Ag(IO3)2 [P21] / r2SCAN meta-GGA / n(Ag 4d) per atom summed over filled states: 9.4 / centroid of the occupied Ag 4d PDOS (E_VBM = 0): -2.75 eV / n(I 5p) per atom summed over filled states: 2.2 / centroid of the occupied I 5p PDOS (E_VBM = 0): -5.50 eV / n(O 2p) per atom summed over filled states: 4.9 / centroid of the occupied O 2p PDOS (E_VBM = 0): -2.91 eV
CaCO3 [Pnma] / r2SCAN meta-GGA / n(C 2p) per atom summed over filled states: 1.4 / centroid of the occupied C 2p PDOS (E_VBM = 0): -5.94 eV / n(O 2p) per atom summed over filled states: 4.9 / centroid of the occupied O 2p PDOS (E_VBM = 0): -3.08 eV
Ag4Al5 [P-1] / r2SCAN meta-GGA / n(Ag 4d) per atom summed over filled states: 9.7 / band center ε_4d − EF of occupied Ag states: -5.76 eV / n(Al 3p) per atom summed over filled states: 2.3 / band center ε_3p − EF of occupied Al states: -4.21 eV
Hf2NbZn [P4/mmm] / r2SCAN meta-GGA / n(Hf 5d) per atom summed over filled states: 3.2 / band center ε_5d − EF of occupied Hf states: -1.56 eV / n(Nb 4d) per atom summed over filled states: 4.5 / band center ε_4d − EF of occupied Nb states: -1.38 eV / n(Zn 3d) per atom summed over filled states: 9.9 / band center ε_3d − EF of occupied Zn states: -7.18 eV
Hf6SnBi [Pm-3] / r2SCAN meta-GGA / n(Bi 6s) per atom summed over filled states: 1.5 / band center ε_6s − EF of occupied Bi states: -12.19 eV / n(Bi 6p) per atom summed over filled states: 3.5 / band center ε_6p − EF of occupied Bi states: -4.10 eV
CsGdMgSe3 [Cmcm] / r2SCAN+rVV10 / n(Cs 5p) per atom summed over filled states: 6.0 / centroid of the occupied Cs 5p PDOS (E_VBM = 0): -7.69 eV / n(Gd 5d) per atom summed over filled states: 1.8 / n(Gd 4f) per atom summed over filled states: 7.1 / centroid of the occupied Gd 4f PDOS (E_VBM = 0): -4.26 eV / n(Se 4p) per atom summed over filled states: 5.0
Nb4SnB3 [P63/mmc] / r2SCAN meta-GGA / n(B 2p) per atom summed over filled states: 2.4 / band center ε_2p − EF of occupied B states: -2.93 eV
Pd6Au2Sb [C2/m] / r2SCAN meta-GGA / n(Sb 5p) per atom summed over filled states: 3.1 / band center ε_5p − EF of occupied Sb states: -4.87 eV
Ba5Y8Zn4O21 [I4/m] / r2SCAN meta-GGA / n(O 2p) per atom summed over filled states: 5.1 / centroid of the occupied O 2p PDOS (E_VBM = 0): -1.86 eV
Ra2La2Mn4O11 [Cmmm] / r2SCAN+U / n(La 5d) per atom summed over filled states: 1.2 / centroid of the occupied La 5d PDOS (E_VBM = 0): -3.51 eV / n(La 4f) per atom summed over filled states: 0.2 / centroid of the occupied La 4f PDOS (E_VBM = 0): -2.44 eV / n(Mn 3d) per atom summed over filled states: 4.9 / centroid of the occupied Mn 3d PDOS (E_VBM = 0): -3.88 eV
Pt2NiSn [I4/mmm] / r2SCAN meta-GGA / n(Sn 5p) per atom summed over filled states: 2.8 / band center ε_5p − EF of occupied Sn states: -4.96 eV
AgIn6Sn [P-1] / r2SCAN meta-GGA / n(Sn 5s) per atom summed over filled states: 1.4 / band center ε_5s − EF of occupied Sn states: -7.07 eV / n(Sn 5p) per atom summed over filled states: 2.6 / band center ε_5p − EF of occupied Sn states: -3.19 eV
TaNb4In [C2/m] / r2SCAN meta-GGA / n(In 5p) per atom summed over filled states: 2.3 / band center ε_5p − EF of occupied In states: -2.68 eV
GaN [P42/mnm] / r2SCAN meta-GGA / n(Ga 4s) per atom summed over filled states: 0.7 / centroid of the occupied Ga 4s PDOS (E_VBM = 0): -7.22 eV / n(Ga 4p) per atom summed over filled states: 1.0 / centroid of the occupied Ga 4p PDOS (E_VBM = 0): -3.38 eV / n(N 2p) per atom summed over filled states: 4.3 / centroid of the occupied N 2p PDOS (E_VBM = 0): -2.74 eV
Rh2Ga [P63/mmc] / r2SCAN meta-GGA / n(Rh 4d) per atom summed over filled states: 8.3 / band center ε_4d − EF of occupied Rh states: -2.50 eV / n(Ga 4s) per atom summed over filled states: 1.1 / band center ε_4s − EF of occupied Ga states: -7.37 eV / n(Ga 4p) per atom summed over filled states: 2.0 / band center ε_4p − EF of occupied Ga states: -3.97 eV
Na2AgAlP2 [Ibam] / r2SCAN meta-GGA / n(Ag 4d) per atom summed over filled states: 9.8 / centroid of the occupied Ag 4d PDOS (E_VBM = 0): -4.57 eV / n(Al 3p) per atom summed over filled states: 1.9 / n(P 3p) per atom summed over filled states: 4.3 / centroid of the occupied P 3p PDOS (E_VBM = 0): -2.51 eV
Rb6SnCl8 [R-3] / r2SCAN+rVV10 / n(Rb 4p) per atom summed over filled states: 6.0 / centroid of the occupied Rb 4p PDOS (E_VBM = 0): -9.69 eV / n(Sn 5s) per atom summed over filled states: 1.9 / centroid of the occupied Sn 5s PDOS (E_VBM = 0): -4.35 eV / n(Sn 5p) per atom summed over filled states: 1.4 / n(Cl 3p) per atom summed over filled states: 5.7
Zr6Rh2N [P21/c] / r2SCAN meta-GGA / n(Zr 4d) per atom summed over filled states: 2.9 / band center ε_4d − EF of occupied Zr states: -2.03 eV / n(Rh 4d) per atom summed over filled states: 8.2 / band center ε_4d − EF of occupied Rh states: -3.32 eV / n(N 2p) per atom summed over filled states: 4.1 / band center ε_2p − EF of occupied N states: -4.91 eV
C29H33BNO2P [P1] / r2SCAN+rVV10 / n(C 2p) per atom summed over filled states: 2.9 / centroid of the occupied C 2p PDOS (E_VBM = 0): -4.73 eV / n(H 1s) per atom summed over filled states: 0.7 / centroid of the occupied H 1s PDOS (E_VBM = 0): -5.21 eV / n(B 2p) per atom summed over filled states: 2.8 / centroid of the occupied B 2p PDOS (E_VBM = 0): -1.89 eV
Gd5In3 [I4/mcm] / r2SCAN meta-GGA / n(In 5p) per atom summed over filled states: 2.4 / band center ε_5p − EF of occupied In states: -1.30 eV
Ra3Ti2S7 [I4/mmm] / r2SCAN+rVV10 / n(Ti 3d) per atom summed over filled states: 2.6 / n(S 3p) per atom summed over filled states: 5.0 / centroid of the occupied S 3p PDOS (E_VBM = 0): -2.22 eV
Ba2InGe2 [C2/m] / r2SCAN meta-GGA / n(Ba 5p) per atom summed over filled states: 6.0 / band center ε_5p − EF of occupied Ba states: -13.83 eV / n(In 5s) per atom summed over filled states: 1.3 / band center ε_5s − EF of occupied In states: -5.44 eV / n(In 5p) per atom summed over filled states: 2.5 / band center ε_5p − EF of occupied In states: -2.37 eV
Cs2Ag2ZrSe4 [C222] / r2SCAN+rVV10 / n(Cs 5p) per atom summed over filled states: 6.0 / centroid of the occupied Cs 5p PDOS (E_VBM = 0): -8.29 eV / n(Ag 4d) per atom summed over filled states: 9.8 / centroid of the occupied Ag 4d PDOS (E_VBM = 0): -3.45 eV / n(Zr 4d) per atom summed over filled states: 2.9 / n(Se 4p) per atom summed over filled states: 4.8
C4H5GdN2O7S [P21/c] / r2SCAN+rVV10 / n(S 3p) per atom summed over filled states: 1.2 / centroid of the occupied S 3p PDOS (E_VBM = 0): -6.94 eV
RuPt2Al3 [P4/mmm] / r2SCAN meta-GGA / n(Ru 4d) per atom summed over filled states: 7.7 / band center ε_4d − EF of occupied Ru states: -2.69 eV / n(Pt 5d) per atom summed over filled states: 9.1 / band center ε_5d − EF of occupied Pt states: -4.52 eV / n(Al 3p) per atom summed over filled states: 2.1 / band center ε_3p − EF of occupied Al states: -5.01 eV
TiV2Sn [Ama2] / r2SCAN meta-GGA / n(Sn 5p) per atom summed over filled states: 3.3 / band center ε_5p − EF of occupied Sn states: -3.38 eV
PrNiZn [P-62m] / r2SCAN meta-GGA / n(Pr 5d) per atom summed over filled states: 2.7 / band center ε_5d − EF of occupied Pr states: -2.12 eV / n(Ni 3d) per atom summed over filled states: 9.0 / band center ε_3d − EF of occupied Ni states: -1.74 eV / n(Zn 3d) per atom summed over filled states: 10 / band center ε_3d − EF of occupied Zn states: -7.21 eV
C6H16Ag2Cl4N2 [P21/c] / r2SCAN+rVV10 / n(H 1s) per atom summed over filled states: 0.6 / centroid of the occupied H 1s PDOS (E_VBM = 0): -5.82 eV / n(Cl 3p) per atom summed over filled states: 5.7 / centroid of the occupied Cl 3p PDOS (E_VBM = 0): -2.18 eV
SrZn2SnGe [I4mm] / r2SCAN meta-GGA / n(Ge 4s) per atom summed over filled states: 1.7 / band center ε_4s − EF of occupied Ge states: -9.05 eV / n(Ge 4p) per atom summed over filled states: 3.8 / band center ε_4p − EF of occupied Ge states: -3.23 eV
La2Ni3IrSi4 [P4mm] / r2SCAN meta-GGA / n(Ir 5d) per atom summed over filled states: 8.1 / band center ε_5d − EF of occupied Ir states: -3.20 eV / n(Si 3p) per atom summed over filled states: 2.9 / band center ε_3p − EF of occupied Si states: -3.41 eV
EuZn2Ge2 [I4/mmm] / r2SCAN meta-GGA / n(Eu 5d) per atom summed over filled states: 1.9 / band center ε_5d − EF of occupied Eu states: -4.05 eV / n(Eu 4f) per atom summed over filled states: 6.9 / band center ε_4f − EF of occupied Eu states: -0.61 eV / n(Zn 3d) per atom summed over filled states: 9.9 / band center ε_3d − EF of occupied Zn states: -8.13 eV
Cr5As [C2/m] / r2SCAN meta-GGA / n(Cr 3d) per atom summed over filled states: 5.0 / band center ε_3d − EF of occupied Cr states: -2.38 eV / n(As 4s) per atom summed over filled states: 1.6 / band center ε_4s − EF of occupied As states: -12.10 eV / n(As 4p) per atom summed over filled states: 3.8 / band center ε_4p − EF of occupied As states: -4.84 eV